Task: estimate the transition-state theory on HSE06-D3(BJ)//r2SCAN+rVV10 result for the reaction O-H* + MoF6 → O-MoF5* + HF on Si0.5Ge0.5(100) with OH on each dimer's Si and H on its Ge, on alternate sides of the row (surface cell area 1.22 nm², p = 10 Pa) (remark: r2SCAN+rVV10 missed its lab check on sticking probabilities; an electron probably moves on adsorption; its electronic state is in doubt; one random arrangement of the alloy).
Answer: Arrhenius activation energy referenced to the adsorbed state at 250 °C 0.60 eV and decadic logarithm of the rate coefficient in s⁻¹ for reaction out of the adsorbed state at 250 °C 5.3

Task: estimate the transition-state theory on optB88-vdW//r2SCAN+rVV10 result for methoxo(methyl)bis(methylcyclopentadienyl)hafnium adsorbed on H/Si(110) (1 H on each first-layer Si) (surface cell area 1.25 nm², p = 10 Pa) (remark: not checked against measurements).
Answer: lg θeq for molecular adsorption at 250 °C, with no reactions considered -7.2

Q: What does transition-state theory on rev-vdW-DF2//r2SCAN+rVV10 give for tetrakis(dimethylamido)hafnium adsorbed on La2O3(0001) (hexagonal, hydroxylated, 10.0 OH/nm²) (surface cell area 1.20 nm², p = 10 Pa) (remark: not checked against measurements; includes a rearrangement of the surface; the slab has a lower form; the surface has many forms, and lower ones may exist)?
A: The lg θeq for molecular adsorption at 250 °C, with no reactions considered is -7.7.

Task: estimate the r2SCAN+rVV10 result for dimethylbis(methylcyclopentadienyl)hafnium adsorbed on a full inhibitor layer of aniline (bound by aniline → C6H6N* + ½ H2; 2.7 per nm²) on clean W(110) surface (simulation cell cross-section 1.48 nm²).
Answer: shortest H(molecule)–H(inhibitor) distance 2.00 Å, vertical distance of the precursor's Hf above the undisturbed layer's highest heavy atom 1.8 Å and adsorbate net charge from Bader analysis 0.00 e

Task: estimate the optB88-vdW//r2SCAN+rVV10 result for the reaction C7H18NSi* + H2O → SiMe3(NEt2) + OH* at a full inhibitor layer of (diethylamino)trimethylsilane (bound by SiMe3(NEt2) → SiC7H18N* + ½ H2; 1.9 per nm²) on bare Ru(0001) (1.57 nm² cell) (remark: r2SCAN+rVV10 missed its lab check on layers' densities and losses).
Answer: apparent activation energy relative to the separated reactants 0.63 eV and final-state energy with products adsorbed, relative to reactants at infinite separation -0.62 eV

Q: What does transition-state theory on r2SCAN+rVV10 give for WOCl4 adsorbed on a full inhibitor layer of (dimethylamino)trimethylsilane (bound by SiMe3(NMe2) + H* → SiC3H9* + C2H7N; 2.7 per nm²), less one molecule per cell, on amorphous Al2O3 surface bearing 7.2 OH groups per nm² (simulation cell cross-section 1.11 nm²) (remark: not checked against measurements; one patch of a glass that a learned potential made; the adsorbed precursor has a lower state, perhaps behind a barrier; the slab has a lower form; with estimated vibrations)?
A: The Arrhenius Ea for molecular desorption at 400 °C is 1.34 eV, the base-10 logarithm of the Arrhenius A factor for non-dissociative desorption in s⁻¹ at 400 °C is 17.7, the decadic logarithm of the molecular desorption rate constant in s⁻¹ at 250 °C is 4.8, the decadic logarithm of the molecular desorption rate constant in s⁻¹ at 400 °C is 7.7 and the decadic logarithm of the molecular desorption rate constant in s⁻¹ at 550 °C is 9.5.

Task: estimate the optB88-vdW//r2SCAN+rVV10 result for Mo(CO)6 adsorbed on a full inhibitor layer of (dimethylamino)dimethyl(octyl)silane (bound by SiMe2(nOct)(NMe2) → SiC12H28N* + ½ H2; 2.6 per nm²) on bare Mo(110) (1.54 nm² cell) (remark: not checked against measurements).
Answer: molecular adsorption energy (negative if bound) -0.77 eV

Task: estimate the transition-state theory on r2SCAN+rVV10 result for the reaction [C6H6N]* + ZrCp(NMe2)3 → NMe2* + [C6H6N]Zr(C5H5)(NMe2)2* (ZrCp(NMe2)3 = (cyclopentadienyl)tris(dimethylamido)zirconium) at a full inhibitor layer of aniline (bound by aniline → C6H6N* + ½ H2; 4.5 per nm²), less one molecule per cell, on bare TiN(100) (1.78 nm² cell, gas at 10 Pa) (remark: not checked against measurements; with estimated vibrations).
Answer: log10 of the frequency factor for reaction of the adsorbed molecule in s⁻¹ at 250 °C 8.1 and decadic logarithm of the rate coefficient in s⁻¹ for reaction out of the adsorbed state at 250 °C -11.6